Computed values

- Mg4Zr in I4/mmm, #139: r²SCAN bulk modulus B0 50 GPa
- Sr8Cu16O15Se in Fmm2, #42: HSE06 computed E_gap 3.09 eV
- orthorhombic Cu2GeSe3 in Imm2: r²SCAN+rVV10 elongation of the equilibrium crystal habit 1.01, flatness of the crystal's equilibrium form 1.112, dominant facet family's share of the equilibrium crystal shape (ECS) area 28 %, mean surface energy of the equilibrium morphology 0.51 J m-2, formation energy of a 5 nm nanoparticle -0.195 eV/atom, degree of sphericity of the equilibrium crystal habit 0.92
- Cd2TiO4 in Pbam: r²SCAN elastic shear modulus 54 GPa, modulus of elasticity in tension 145 GPa
- UPt3B in P4mm, #99, neutral vacant uranium site (Vac_U): r²SCAN vacancy-induced change in total magnetic moment -1.65 μB
- Li2IrAl(110) in F-43m, #216: PBEsol work function 3.89 eV
- Co8Rh15VS32 in R-3m, #166: r²SCAN (remark: the magnetic order is undecided) maximum on-site magnetic moment 2.13 μB, spontaneous magnetization 0.02 T, min(E_non-FM) − EFM -94 meV per magnetic atom
- Sr3In2UO9 in P2_1/c, #14: r²SCAN bulk modulus B0 132 GPa